[r2SCAN meta-GGA] CuRu₂ (space group P6̄m2, hexagonal), on the lattice of Ru2Rh: magnetic moment = 0.2 μB per atom